crystal & space group & case & theory & remark & result \\
\hline
HgMnTe2 & P3m1 & on the lattice of HgZnTe2 & PBEsol & - & density of states N(E) averaged over approximately E$_F$ ± 0.2 eV 0.246 states/eV per atom; mean Fermi speed 2.583 10⁵ m/s; spin polarization near the Fermi level -36.24 %; largest local spin magnetic moment μ$_{spin}$ 4.165 μB \\
HfNbPtS6 & P3m1 & - & vdW-DF-cx & - & density of states N(E) averaged over approximately E$_F$ ± 0.2 eV 0.275 states/eV per atom \\
LaZrPd$_6$ & No. 123 & +1.5% axial strain in the [100] direction & HSE12s & - & density of states N(E) averaged over approximately E$_F$ ± 0.2 eV 0.168 states/eV per atom \\
CdI2-type TiTe$_2$ & - & - & r²SCAN+rVV10 & - & density of states N(E) averaged over approximately E$_F$ ± 0.2 eV 0.419 states/eV per atom; mean Fermi speed 4.080 10⁵ m/s \\
Zr$_3$Pd$_2$Cu & No. 65 & lattice fixed to that of Zr$_3$Co$_2$Cu & r2SCAN & - & density of states N(E) averaged over approximately E$_F$ ± 0.2 eV 1.012 states/eV per atom \\
CoCuIn & No. 107 & at a pressure of 12 GPa & PBEsol & - & density of states N(E) averaged over approximately E$_F$ ± 0.2 eV 0.592 states/eV per atom; mean Fermi speed 3.251 10⁵ m/s \\
CaLa$_2$Zn$_6$ & No. 191 & +1.5% axial strain in the [0001] direction & HSE06 & - & density of states N(E) averaged over approximately E$_F$ ± 0.2 eV 0.559 states/eV per atom \\
Mo3Co2Cu3 & R32 & - & PBEsol & - & density of states N(E) averaged over approximately E$_F$ ± 0.2 eV 0.984 states/eV per atom; arithmetic mean of the Voigt and Reuss shear moduli 63.24 GPa; aggregate Young's modulus Y (VRH) 172.7 GPa; elastic stiffness c11 294.8 GPa; elastic stiffness c12 165.3 GPa; elastic stiffness c13 171.6 GPa \\
Hf$_2$Ga$_3$ & No. 63 & - & MS-PBEl & - & density of states N(E) averaged over approximately E$_F$ ± 0.2 eV 0.400 states/eV per atom \\
Pd$_5$SnTe$_2$ & No. 139 & (001) in-plane biaxial strain of -2% & rev-vdW-DF2 & - & density of states N(E) averaged over approximately E$_F$ ± 0.2 eV 0.318 states/eV per atom; ΔE vs. the undeformed cell 7.363 meV per atom; average in-plane stress (σ$_{xx}$ + σ$_{yy}$)/2 (tensile > 0) -3.256 GPa \\
CaIrAl$_4$Si$_2$ & No. 123 & +1.2% shear, axes [100] and [001] & HSE06 & - & density of states N(E) averaged over approximately E$_F$ ± 0.2 eV 0.140 states/eV per atom \\
InNbS$_3$ & No. 11 & lattice fixed to that of AuNbS$_3$ & HSE06+D3(BJ) & - & density of states N(E) averaged over approximately E$_F$ ± 0.2 eV 0.217 states/eV per atom \\
PdAgSn$_6$ & No. 148 & - & LDA & - & density of states N(E) averaged over approximately E$_F$ ± 0.2 eV 0.451 states/eV per atom \\
NbSn & I4/mmm & - & r2SCAN & - & density of states N(E) averaged over approximately E$_F$ ± 0.2 eV 0.660 states/eV per atom; mean Fermi speed 3.590 10⁵ m/s \\
SnSb$_3$ & No. 166 & - & WC & - & density of states N(E) averaged over approximately E$_F$ ± 0.2 eV 0.317 states/eV per atom \\
SrNbSb$_2$ & No. 166 & - & MVS & - & density of states N(E) averaged over approximately E$_F$ ± 0.2 eV 0.697 states/eV per atom; mean Fermi speed 3.040 10⁵ m/s \\
W$_3$Pt & No. 223 & - & TM & - & density of states N(E) averaged over approximately E$_F$ ± 0.2 eV 0.892 states/eV per atom \\
Ti3MoZn2 & Cmmm & - & PBEsol & - & density of states N(E) averaged over approximately E$_F$ ± 0.2 eV 0.914 states/eV per atom; arithmetic mean of the Voigt and Reuss shear moduli 45.46 GPa; aggregate Young's modulus Y (VRH) 123.0 GPa; ν$_H$ 0.352; polycrystalline longitudinal sound velocity 5.420 km/s; polycrystalline transverse sound velocity 2.588 km/s \\
Os$_4$Pt$_5$ & No. 139 & - & LDA (VWN) & - & density of states N(E) averaged over approximately E$_F$ ± 0.2 eV 0.965 states/eV per atom \\
IrPd$_8$ & No. 139 & lattice fixed to that of IrFe$_8$ & PBEsol & - & density of states N(E) averaged over approximately E$_F$ ± 0.2 eV 1.290 states/eV per atom \\
Ta2MoSiC4 & P3m1 & - & vdW-DF3-opt2 & - & density of states N(E) averaged over approximately E$_F$ ± 0.2 eV 0.532 states/eV per atom \\
HfZrW2C4 & P2/m & - & OFR2 & - & density of states N(E) averaged over approximately E$_F$ ± 0.2 eV 0.278 states/eV per atom \\
WIrNi$_2$ & No. 139 & - & r2SCAN & doubtful: the average over energy may be far from the value at the Fermi level itself, and can even change the other way & density of states N(E) averaged over approximately E$_F$ ± 0.2 eV 0.776 states/eV per atom \\
Al2Mo5 & C2/m & - & r2SCAN & - & density of states N(E) averaged over approximately E$_F$ ± 0.2 eV 0.675 states/eV per atom \\